Pb4SSe2Te in Imma, no. 74, Imma chemical order, 62% hetero-pairs / HSE06 / theoretical density 7.895 g/cm3 / mean nearest-neighbor separation 3.088 Å / lattice parameter along the a axis 8.802 Å / b 12.45 Å / unit-cell parameter c 8.803 Å
Bi2Sn3As6 in R3m / r2SCAN / mean atomic volume 25 Å³ per atom
MoNb2Ta2P5 in P-6m2, no. 187, ε_[11-20] = -0.75%, uniaxial / r2SCAN / lattice parameter along the a axis 3.306 Å / unit-cell parameter c 32.95 Å / theoretical density 8.543 g/cm3 / mean nearest-neighbor separation 2.510 Å / shortest Ta–X distance (X in the first shell) 2.523 Å / maximum distance from Ta to its first-shell neighbors 2.534 Å
PAt3 in R-3, no. 148, +1.5% biaxial strain parallel to (0001) / HSE06+D3(BJ) / calculated smallest direct gap 2.161 eV